Computed values

According to OFR2, HfNb2N in P4/nmm (+2% biaxial strain in the (001) plane) has a calculated band gap of 0.0 eV.

According to TM, Sc3Te2S2 in C2/m has a calculated band gap of 0.0 eV.

According to PBEsol, Cu<sub>3</sub>Si<sub>2</sub> in R-3m, rhombohedral (+3.38% shear strain between [0001] and [1-100]) has a lowest optical phonon at the zone centre (negative if imaginary) of 79.92 cm⁻¹.

At the r²SCAN level, SrPbHgO<sub>2</sub>ICl in Cm, monoclinic shows an electron effective mass of 1.19 m_e.

According to HSE06, Ca<sub>4</sub>Mg in I4/m, tetragonal has a lowest optical phonon at the zone centre (negative if imaginary) of 83.52 cm⁻¹.

At the PBEsol level, AuInPd2 in P4/mmm (remark: without LO-TO splitting) shows a highest zone-center phonon of 172 cm-1.

According to PBEsol, ZrNiSi<sub>4</sub> in R-3m, rhombohedral has a volume of 15 Å³/atom.

At the PBEsol level, NaSbO2 in C2/c (remark: doubtful: it relaxed to a cell whose proportions differ from the given one's by over 8%) shows a transverse speed of sound in a polycrystal of 2.203 km/s and an elastic Debye temperature of 294.8 K.

At the r²SCAN level, CaCd<sub>2</sub>Zn<sub>2</sub>Se<sub>5</sub> in R3m, rhombohedral shows a volume of 27 Å³/atom.

According to PBEsol, In<sub>2</sub>BNP<sub>2</sub> in Cm, monoclinic has a mean distance from the In site to its first shell of neighbours of 2.197 Å.

According to PBEsol, SrAuCuGe<sub>2</sub> in I-4m2, tetragonal has a lattice constant a of 4.339 Å, a lattice constant c of 10.36 Å, a density of 8.401 g/cm³, a mean distance to the nearest neighbour of 2.692 Å, a shortest distance from Sr to its first shell of neighbours of 3.318 Å and a longest distance from Sr to its first shell of neighbours of 3.379 Å.

At the AK13 level, Ca<sub>4</sub>Po<sub>3</sub>Te in Pm-3m, cubic (+1.2% biaxial strain in the (001) plane) shows a calculated band gap of 2.7 eV.